Simulation summary

CHCCHCHCC(ads) → CCCHCHCC(ads) + H(ads) on the Mo(111) surface by optB88-vdW//rev-vdW-DF2 (remark: the same calculation in rev-vdW-DF2 missed its lab check) -> E_a from the adsorbed reactant 0.58 eV